Q: What does r²SCAN (VASP, four layers) give for oxygen on a monolayer of Nb on Mo(110)?
A: The O adsorption energy from 1/2 to 1 ML is -3.64 eV.

Task: estimate the DFT-r2SCAN result for a (20-21) grain boundary in Ru with O in hole 1 and C for its roomy atom and S for its tight atom.
Answer: excess volume 1.50 Å and specific resistance 1.019 fΩ m²

Q: What does r²SCAN (our DFT code, on a learned potential's structure, transmission mesh ang: 130) give for a Σ3(112) grain boundary in Mo with its roomy atom taken out, in a 2-fold cell?
A: The specific resistance is 0.91 fΩ m².

Task: estimate the a tunnelling model on HSE06+SOC result for As for Si in the film (site 3, with 7 Ti and 2 Si as neighbours) at a contact of amorphous Ti0.50(Si,Ge)0.50 on Si0.5Ge0.5, sample 2.
Answer: log10 of the contact resistivity in Ω cm² -8.96

Task: estimate the r²SCAN (VASP, on a learned potential's structure, mesh: 2) result for sulfur diffusion via Si⁰–Si²⁺–Ge, with Ge on the O site, in SiO2/Si(001) interface model B (entry 45: d(Si–Si) = 2.33 Å, ∠Si–O–Si = 149°).
Answer: formation energy relative to the atom in crystalline Si 0.15 eV

Task: estimate the r²SCAN (VASP, free layers: 2, k points: 12, layers: 6) result for O* on the Pt(111)-supported Re monolayer with -3% applied strain.
Answer: O adsorption energy at 1/4 ML -3.35 eV, O adsorption energy from 1/4 to 1/2 ML -3.29 eV and O adsorption energy from 1/2 to 1 ML -2.96 eV

Task: estimate the r²SCAN (CP2K, on a learned potential's structure, mesh ang: 28, transmission mesh ang: 130) result for a GB in Ru with boundary plane (10-12).
Answer: specific resistance 0.545 fΩ m²

Q: What does HSE06 (VASP, on relaxed structures, mesh: 1, relaxer: hse06) give for the Si(0)-Si(III)-O hop of C at the interface between (110)-oriented silicon and SiO2 (structural model G, entry 17, 2.33 Å Si-Si bond, 136° Si-O-Si angle)?
A: The formation energy relative to the atom in crystalline Si is 0.17 eV.

Task: estimate the CCSD(T) at the basis limit result for the formation of HOH2Si–SiHCl–NH2 from SiHCl and HOH2Si–NH2 by insertion.
Answer: binding energy of the complex 90.64 kJ/mol, insertion barrier -27.15 kJ/mol and reaction energy -172.15 kJ/mol

Task: estimate the r²SCAN (VASP, relaxed, k points: 3) result for wide sample 7 of the contact of amorphous Ti0.50(Si,Ge)0.50 on Si0.5Ge0.5 with Ge replaced by Ga at plane 3, site 5 (2 Ge and 2 Si neighbours).
Answer: segregation energy from the bulk -0.22 eV, shift of the electron barrier 0.169 eV and volume added by the dopant -2.00 Å³

Task: estimate the r²SCAN (VASP) result for oxygen on V(110), after 300 L of O2 at 250 K.
Answer: adsorption energy of the last O atoms -2.68 eV and mean O adsorption energy -4.56 eV

Task: estimate the r²SCAN (VASP, four layers) result for oxygen on Cr(110).
Answer: O adsorption energy at 1/4 ML -4.76 eV and O adsorption energy from 1/4 to 1/2 ML -3.99 eV